Calculated properties

1. bare Si(001) slab with the (2×1) reconstruction, gain peak (mostly the Ge-H stretch of GeH3 bonded to Si; the lower in wavenumber of 2 such) in the infrared difference spectrum (after less before, reacting groups only, field normal to the surface, 20 cm-1 line width) of the step GeH4(g) → GeH3* + H* (at the two atoms of one dimer (bare Si and bare Sn)), simulation cell of 2.4 nm²: r²SCAN+rVV10 (remark: the product may have lower forms) ω_harm 2100 cm-1
2. hydroxylated m-HfO₂(1̄11) with 2.3 terminal and 2.3 bridging OH groups per nm², band of the scissor of CH2 bonded to C and Ga (2 modes per cell) at the reacting site after the step O-H* + GaEt3 → O-GaEt2* + C2H6, simulation cell of 1.3 nm²: r²SCAN+rVV10 (remark: such values missed their lab check in r2SCAN+rVV10; the product may have lower forms) intensity-weighted centroid of the harmonic frequencies 1439 cm-1, harmonic wavenumber with deuterium substituted for hydrogen 1052 cm-1
3. amorphous SiO2 with 4.1 OH per nm², gain peak (mostly the Si-O stretch of OH bonded to Si) in the infrared difference spectrum (after less before, reacting groups only, field normal to the surface, 20 cm-1 line width) of the step O-H* + SiH3(NiPr2) → O-SiH3* + HNiPr2, 1.5 nm² cell: r²SCAN+rVV10 (remark: such values missed their lab check in r2SCAN+rVV10; one small patch, and a learned potential made the glass; the product may have lower forms) ω_harm 1052 cm-1
4. amorphous InGaZnO₄ surface carrying 6.9 × 10¹⁴ OH/cm², band of the Al-Cl stretch of Cl bonded to Al (one mode per cell) at the reacting site before the step O-H* + O-AlCl2* → (O)2AlCl* + HCl (earlier: AlCl3 monomer binds at O-H and loses Cl as HCl), simulation cell of 1.2 nm²: rev-vdW-DF2 (remark: such values missed their lab check in r2SCAN+rVV10; one small patch, and a learned potential made the glass; other bonds also changed, which the equation doesn't show) ω_harm 519 cm-1